Simulation summary

| Formula | Symmetry | Case | Functional | Calculated bandgap [eV] |
|---|---|---|---|---|
| trigonal SrMgAg₂In₂ | P3̄m1, #164 | (0001) in-plane biaxial strain of +1%, no out-of-plane cell relaxation | HSE06 | 0.00 |